Ba2Pt5Ga4 (Fmmm, no. 69), neutral missing platinum atom (v_Pt) (site 2 of 3), calculated in a cell of 33 atoms by r2SCAN+SOC => density of states within about 0.4 eV of the Fermi level 0.396 states/eV per atom
Ti2CoNi2Si10 (R-3m, no. 166), neutral antisite titanium on the silicon sublattice (Ti_Si) (next to 1 Ni, 3 Si and 3 Ti), calculated in a cell of 45 atoms by DFT-PBEsol => density of states within about 0.4 eV of the Fermi level 0.377 states/eV per atom, spin polarisation near the Fermi level -3.69 %, net spin moment of the cell 2.483 μB, largest spin moment on one atom 1.073 μB
CoPdO3 (R-3, no. 148), neutral cobalt interstitial (Co_i), calculated in a cell of 40 atoms by DFT (LDA) => density of states within about 0.4 eV of the Fermi level 0.745 states/eV per atom
UNi2P2 (I4/mmm, no. 139), neutral missing phosphorus atom (v_P), calculated in a cell of 25 atoms by DFT-HSE06 => density of states within about 0.4 eV of the Fermi level 0.295 states/eV per atom, spin polarisation near the Fermi level 16.79 %, net spin moment of the cell 9.984 μB, largest spin moment on one atom 1.917 μB
Sc2Ta3C4 (C2/m, no. 12), neutral missing tantalum atom (v_Ta) (5-fold site), calculated in a cell of 27 atoms by DFT-PBEsol => density of states within about 0.4 eV of the Fermi level 0.327 states/eV per atom
enargite-type Cu3SbS4, mercury substituting for copper (Hg_Cu) (site 1 of 2), substitution level 1/12 by DFT (LDA) => density of states within about 0.4 eV of the Fermi level 0.376 states/eV per atom
Ga2Al (P4/mmm, no. 123), indium substituting for gallium (In_Ga), substitution level 1/36 by SG4 => density of states within about 0.4 eV of the Fermi level 0.394 states/eV per atom
B20 NiSi (P213, no. 198), palladium substituting for silicon (Pd_Si), substitution level 1/16 by HSEsol => density of states within about 0.4 eV of the Fermi level 0.201 states/eV per atom
Zr3Cr2N5 (C2/m, no. 12), neutral missing zirconium atom (v_Zr) (site 2 of 2), calculated in a cell of 30 atoms by DFT-HSE06 => density of states within about 0.4 eV of the Fermi level 0.136 states/eV per atom, spin polarisation near the Fermi level -42.46 %, net spin moment of the cell 14.8 μB, largest spin moment on one atom 2.554 μB
Ir2Rh (Immm, no. 71), iron substituting for rhodium (Fe_Rh), substitution level 1/9 by DFT-PBEsol => density of states within about 0.4 eV of the Fermi level 1.003 states/eV per atom, spin polarisation near the Fermi level 3.88 %, largest spin moment on one atom 2.226 μB
AgCuAuI4 (C2, no. 5) by DFT-r2SCAN => density of states within about 0.4 eV of the Fermi level 0.719 states/eV per atom, energy of mixing from AgCu2I4 and AgAu2I4 in the I-4 structure -1.651 meV/atom
Ti3AlB4 (Pmmm, no. 47), indium substituting for aluminum (In_Al), substitution level 1/4 by DFT-HSE06 => density of states within about 0.4 eV of the Fermi level 0.315 states/eV per atom
TaW3S2Se6 (Pmm2), neutral W-on-S antisite, 24-atom cell by r2SCAN+rVV10 => density of states within about 0.4 eV of the Fermi level 0.093 states/eV per atom
MgZr3N (Pmmm), neutral Zr-on-Mg antisite, 30-atom cell by DFT-r2SCAN => density of states within about 0.4 eV of the Fermi level 0.666 states/eV per atom
Ca2Ag3Au5P4 (Pm, no. 6) by DFT-HSE06 => density of states within about 0.4 eV of the Fermi level 0.127 states/eV per atom
BaCaZn2Ga2 (P-3m1), Cd substituting for Ga, 1 in 8 by DFT (LDA) => density of states within about 0.4 eV of the Fermi level 0.542 states/eV per atom
Ta4Al2CN (P-3m1), O substituting for N, 1 in 4 by DFT-r2SCAN => density of states within about 0.4 eV of the Fermi level 0.341 states/eV per atom
MoCo8 (I4/mmm, no. 139), neutral antisite molybdenum on the cobalt sublattice (Mo_Co) (next to 10 Co and 2 Mo), calculated in a cell of 27 atoms by DFT-PBEsol => density of states within about 0.4 eV of the Fermi level 1.343 states/eV per atom, spin polarisation near the Fermi level -31.03 %, net spin moment of the cell 22.68 μB, largest spin moment on one atom 1.307 μB
Ru5AuGa6 (Immm, no. 71) by r2SCAN+rVV10+SOC => density of states within about 0.4 eV of the Fermi level 0.426 states/eV per atom
Mg3Pt12Ag (P4/mmm), Li substituting for Mg (site 1 of 2), 1 in 6 by DFT-r2SCAN => density of states within about 0.4 eV of the Fermi level 0.731 states/eV per atom
AlB2-type TaB2 (P6/mmm), Al substituting for Ta, 5.56% Al by vdW-DF2 => density of states within about 0.4 eV of the Fermi level 0.358 states/eV per atom
Co4NiCu (R3, no. 146) by DFT-PBEsol => density of states within about 0.4 eV of the Fermi level 1.037 states/eV per atom, spin polarisation near the Fermi level -63.88 %, largest spin moment on one atom 1.670 μB
ordered TiBr0.5I2.5 (Amm2, no. 38), chlorine substituting for iodine (Cl_I) (site 3 of 3), substitution level 1/20 by rVV10 => density of states within about 0.4 eV of the Fermi level 0.818 states/eV per atom, net spin moment of the cell 0.068 μB, largest spin moment on one atom 0.017 μB
YAuSi (P63mc, no. 186), lanthanum substituting for yttrium (La_Y), substitution level 1/8 by DFT-PBEsol => density of states within about 0.4 eV of the Fermi level 0.448 states/eV per atom
Mg3Zr (P63/mmc, no. 194), neutral missing zirconium atom (v_Zr), calculated in a cell of 24 atoms by BEEF-vdW => density of states within about 0.4 eV of the Fermi level 0.741 states/eV per atom
BaPdSbO6 (P312), neutral O vacancy, 27-atom cell by r2SCAN+rVV10 => density of states within about 0.4 eV of the Fermi level 0.517 states/eV per atom
TiZrCN (R3m) by MS2 => density of states within about 0.4 eV of the Fermi level 0.283 states/eV per atom
Zr6NbMoC8 (C2/m, no. 12), neutral missing carbon atom (v_C) (site 2 of 4), calculated in a cell of 48 atoms by DFT-r2SCAN => density of states within about 0.4 eV of the Fermi level 0.229 states/eV per atom
Hf4FeCu3 (Pmmm, no. 47), cadmium substituting for copper (Cd_Cu) (next to 4 Cu, 2 Fe and 8 Hf), substitution level 1/12 by DFT-PBEsol => density of states within about 0.4 eV of the Fermi level 0.792 states/eV per atom
TiAl3 (I4/mmm, no. 139), platinum substituting for aluminum (Pt_Al) (site 4 of 5), dopant: Pt, 4.17% by DFT-HSE06 => density of states within about 0.4 eV of the Fermi level 0.336 states/eV per atom
ordered Sn0.125Si0.875 (P21/m, no. 11), aluminum substituting for tin (Al_Sn), dopant: Al, 12.5% by DFT-HSE06 => density of states within about 0.4 eV of the Fermi level 0.086 states/eV per atom
Ti2CGe (R-3m, no. 166), neutral carbon interstitial (C_i), calculated in a cell of 28 atoms by DFT-HSE06 => density of states within about 0.4 eV of the Fermi level 0.384 states/eV per atom